Computed values

O-site H (H_{O}) (site 2 of 4) in Ba₄Ti₃O₁₀ (barium titanium oxide) (Fmm2, no. 42) (1 in every 20 substituted) was studied in r²SCAN, where its lattice constant a equals 5.663 Å, its lattice constant b equals 29.55 Å, its lattice constant c equals 5.663 Å, its mean distance from the doped site to its nearest neighbour equals 2.283 Å and its change in volume per atom equals -0.386 %.

In₆PSb₅ (Pmm2, no. 25) was studied in r²SCAN, where its lattice constant a equals 4.555 Å, its lattice constant b equals 13.72 Å, its lattice constant c equals 6.439 Å, its density equals 5.483 g/cm³, its mean distance to the nearest neighbour equals 2.747 Å and its mean distance from In to its 4 nearest neighbours equals 2.795 Å.

CrMnAl2 (P4mm) was studied in r²SCAN, where its lattice constant a equals 2.911 Å, its lattice constant c equals 5.854 Å, its density equals 5.384 g/cm³, its mean distance to the nearest neighbour equals 2.464 Å and its shortest distance between two atoms equals 2.434 Å.

HfTi₄Mo₃Si₈ (hafnium titanium molybdenum silicide) (Pmm2, no. 25) was studied in r²SCAN, where its lattice constant a equals 3.126 Å, its lattice constant b equals 8.066 Å and its lattice constant c equals 9.528 Å.

CsLaPbF₆ (cesium lanthanum lead fluoride) (P3, no. 143) was studied in r²SCAN, where its lattice constant a equals 6.810 Å and its lattice constant c equals 3.838 Å.

Within PBEsol, Br substituting for S (site 2 of 2) in GdPS (Pnma) (1 in 16) is found to have a lattice constant a of 5.361 Å, a lattice constant b of 5.290 Å, a lattice constant c of 16.58 Å, a mean distance from the doped site to its 5 nearest neighbours of 2.903 Å and a change in volume per atom of 0.040 %.

Within r²SCAN, Sb substituting for Cr (14-fold site) in Cr (Pm-3n) (1 in 32) is found to have a lattice constant a of 4.543 Å, a mean distance from the doped site to its 14 nearest neighbours of 2.703 Å and a change in volume per atom of 2.258 %.

Experimentally, KNiF3 (Pm-3m) has a = 4.01 Å (perovskite). cubic perovskite KNiF₃ was studied in r²SCAN, where its lattice constant a equals 3.994 Å.

Sn-site Ga (Ga_{Sn}) in Mo₆SnSe₈ Chevrel phase (1 in every 4 substituted) was studied in r²SCAN, where its lattice constant a equals 9.632 Å, its lattice constant c equals 11.94 Å, its mean distance from the doped site to its 8 nearest neighbours equals 3.151 Å and its change in volume per atom equals 0.074 %.

TiPt2Se3Te3 (P3m1) was studied in r²SCAN+D3(BJ), where its lattice constant a equals 3.855 Å and its lattice constant c equals 16.53 Å.

Within r²SCAN, Zr substituting for Sr in Sr2PdCu3Sn4 (C222) (1 in 6) is found to have a lattice constant a of 6.378 Å, a lattice constant b of 6.377 Å, a lattice constant c of 10.78 Å, a mean distance from the doped site to its 18 nearest neighbours of 3.513 Å and a change in volume per atom of -2.351 %.

Within r²SCAN, TaW6 (R-3) is found to have a lattice constant a of 11.89 Å, a lattice constant c of 2.766 Å, a density of 18.88 g/cm³, a mean distance to the nearest neighbour of 2.737 Å and a shortest distance between two atoms of 2.733 Å.

Within r²SCAN, Rh-site Ru (Ru_{Rh}) in MgRh₂NiC (magnesium rhodium nickel carbide) (P4/mmm, no. 123) (1 in every 12 substituted) is found to have a lattice constant a of 4.044 Å, a lattice constant c of 3.764 Å, a mean distance from the doped site to its 2 nearest neighbours of 2.005 Å and a change in volume per atom of 0.023 %.

intermetallic Rh₂Au₃Zn₄ (P-3m1, no. 164) was studied in r²SCAN, where its lattice constant a equals 4.296 Å and its lattice constant c equals 8.307 Å.

Within r²SCAN, In-site Pb (Pb_{In}) (site 3 of 7) in In₇N₃P₃As (Cm, no. 8) (1 in every 14 substituted) is found to have a lattice constant a of 13.04 Å, a lattice constant b of 3.931 Å, a lattice constant c of 11.77 Å, a mean distance from the doped site to its nearest neighbour of 2.271 Å and a change in volume per atom of 1.490 %.

Ta2CoSi2 (C2/m) was studied in r²SCAN, where its lattice constant a equals 9.603 Å, its lattice constant b equals 3.660 Å and its lattice constant c equals 9.021 Å.

N-site C (C_{N}) (next to 1 Mo and 5 Nb) in Nb₃MoN₄ (niobium molybdenum nitride) (Amm2, no. 38) (doped with 8.33% carbon) was studied in r²SCAN, where its lattice constant a equals 2.942 Å, its lattice constant b equals 5.712 Å, its lattice constant c equals 10.19 Å, its mean distance from the doped site to its 6 nearest neighbours equals 2.217 Å and its change in volume per atom equals 0.327 %.

BaCuSi (barium copper silicide) (P-6m2, no. 187) was studied in r²SCAN, where its lattice constant a equals 4.154 Å, its lattice constant c equals 5.043 Å, its density equals 5.044 g/cm³, its mean distance to the nearest neighbour equals 2.759 Å and its shortest distance between two atoms equals 2.399 Å.

Within r²SCAN, Hg₃Zn₁₂S₃As₂Se₁₀ (Cm, no. 8) (pair in the far arrangement) is found to have a lattice constant a of 6.911 Å, a lattice constant b of 12.00 Å, a lattice constant c of 16.90 Å and a shortest distance between the two As atoms of 7.610 Å.

RbMnCl₂Br (I4/mcm, no. 140) was studied in r²SCAN, where its lattice constant a equals 7.047 Å and its lattice constant c equals 10.83 Å.

S-site Se (Se_{S}) in Ca₂SCl₂ (R-3m, no. 166) (1 in every 7 substituted) was studied in r²SCAN+D3(BJ), where its lattice constant a equals 4.056 Å, its lattice constant c equals 27.11 Å, its mean distance from the doped site to its 6 nearest neighbours equals 2.917 Å and its change in volume per atom equals 0.739 %.

Within r²SCAN, intermetallic MgPt₂Ga (P6₃/mmc, no. 194) is found to have a lattice constant a of 4.242 Å, a lattice constant c of 8.522 Å, a density of 12.11 g/cm³, a mean distance to the nearest neighbour of 2.623 Å and a shortest distance between two atoms of 2.559 Å.

Within r²SCAN, Cs₄TeHI (I4mm, no. 107) is found to have a lattice constant a of 5.770 Å and a lattice constant c of 20.16 Å.

ordered Cd₀.₂Zn₀.₈Se₀.₂Te₀.₈ (R3m, no. 160) was studied in HSE06, where its lattice constant a equals 4.339 Å, its lattice constant c equals 53.38 Å, its density equals 5.513 g/cm³, its mean distance to the nearest neighbour equals 2.624 Å and its shortest distance between two atoms equals 2.470 Å.